- M-GdTaO4, Ru_{Ta}, on 1 of 4 sublattice sites: CAM-B3LYP calculated ε(lowest unoccupied) − ε(highest occupied) 5.606 eV, net spin magnetic moment per cell 31 μB, largest local magnetic moment (spin contribution) 6.945 μB
- CaY2Ru (space group P4/mmm): PET-MAD-S 1.6 (machine-learned potential) lowest ω_opt(Γ) (< 0 if imaginary) 70.46 cm-1
- monoclinic Pd7Sn7Pb (space group Pm, No. 6): PET-MAD-S 1.6 (machine-learned potential) mean atomic volume 20.5 Å^3/atom
- tetragonal LaNb2Al4 (space group I4/mmm, No. 139), La_{Nb}⁰, 28-atom cell, chemical potentials of the pure elements: DFT-PBEsol ΔEf 1.16 eV
- orthorhombic K2TlBr3(010) (space group Immm, No. 71), 6.5-Å-thick slab: DFT-PBEsol VBM depth below vacuum 5.53 eV
- tetragonal Ru2Al3 (space group I4/mmm, No. 139), Ti_{Al} (next to 6 Al and 8 Ru), on 1 of 15 sublattice sites: DFT-PBEsol near-Fermi-level density of states (DOS, window half-width ≈ 0.4 eV) 0.335 states/eV per atom
- rhombohedral Pb2AlTaO6 (space group R-3, No. 148), Va_{O}⁰, supercell of 40 atoms: DFT-PBEsol average outward breathing displacement of the defect's nearest neighbours 0.104 Å, maximum displacement of a host atom from its unrelaxed position 0.256 Å
- monoclinic ordered ZnS0.75Te0.25 (space group Cm, No. 8), As_{S} (site 5 of 6), on 1 of 12 sublattice sites: DFT-r2SCAN calculated largest gap near EF 0.948 eV, calculated ε(lowest unoccupied) − ε(highest occupied) 0.000 eV
- Nb2Rh (space group I4/mcm), (100) surface, 12.4 Å film: DFT-r2SCAN average nearest-neighbour interatomic distance 2.624 Å, separation of the film's two opposite outermost atomic planes 10.63 Å, minimum interatomic distance 2.553 Å
- Ga2AlTe4 (space group I-42m): DFT-HSE06 near-Fermi-level density of states (DOS, window half-width ≈ 0.4 eV) 0.366 states/eV per atom
- Mg2Au4AgZn (space group P4/mmm), In substituting for Mg (14-fold site), 1 in 8: DFT-r2SCAN ΔE_sub 0.77 eV
- hexagonal CoNi (space group P-6m2, No. 187), Au_{Ni}, dopant: Au, 12.5%: DFT-r2SCAN near-Fermi-level density of states (DOS, window half-width ≈ 0.4 eV) 0.944 states/eV per atom, spin polarization near the Fermi level -70.80 %, net spin magnetic moment per cell 19.99 μB, largest local magnetic moment (spin contribution) 1.990 μB
- Nb3VAs4Te4 (space group C2): DFT-r2SCAN near-Fermi-level density of states (DOS, window half-width ≈ 0.4 eV) 0.455 states/eV per atom, spin polarization near the Fermi level 26.96 %, largest local magnetic moment (spin contribution) 2.043 μB, ΔH_mix relative to NbAsTe (Immm) and VAsTe (Immm) -13.38 meV/atom
- Hf6CN5 (space group P2/m), neutral O interstitial, 24-atom cell, from the pure elements: DFT-HSE06 (remark: doubtful: it includes the strain energy of another functional's geometry) ΔEf 0.00 eV
- monoclinic MgZn5S2Se4 (space group Cm, No. 8), Va_{Zn}⁰ (site 1 of 5), 24-atom cell, chemical potentials of the pure elements: PET-OMat-S (machine-learned potential) ΔEf 3.40 eV
- triclinic FrGaSSe(100) (space group P-1, No. 2), 5.5-Å-thick slab: DFT-HSE06 VBM depth below vacuum 5.44 eV
- Mg3AuN (space group Pm-3m), O substituting for N, 1 in 8: TASK near-Fermi-level density of states (DOS, window half-width ≈ 0.4 eV) 0.270 states/eV per atom
- monoclinic InGa2Al2P5(010) (space group Cm, No. 8), 3.9-Å-thick slab: MACE-MPA-0 (machine-learned potential) surface energy per unit area 0.64 J/m2
- Ag5Sn2 (space group P-1): DFT-HSE06 near-Fermi-level density of states (DOS, window half-width ≈ 0.4 eV) 0.266 states/eV per atom
- AgFeO2, film, in (001) orientation,, ~10 Å thick, indexed on the ordered crystal's axes: DFT-r2SCAN near-Fermi-level density of states (DOS, window half-width ≈ 0.2 eV) 0.415 states/eV per atom, spin polarization near the Fermi level -11.27 %, largest local magnetic moment (spin contribution) 3.973 μB
- orthorhombic SrCuO2 (space group Cmcm, No. 63): HISS near-Fermi-level density of states (DOS, window half-width ≈ 0.4 eV) 0.115 states/eV per atom
- D024 TiPt3, Sr_{Ti} (site 2 of 2), on 1 of 12 sublattice sites: PET-OMat-S (machine-learned potential) ΔE_sub 1.92 eV
- rhombohedral ZnAlPS (space group R3m, No. 160), Ga_{Zn}, on 1 of 16 sublattice sites: PET-OMat-S (machine-learned potential) ΔE_sub 0.72 eV
- monoclinic Mg2SnGeN4 (space group Pc, No. 7), Va_{Sn}⁰, supercell of 32 atoms: r2SCAN+D3(BJ) (remark: doubtful) calculated largest gap near EF 0.790 eV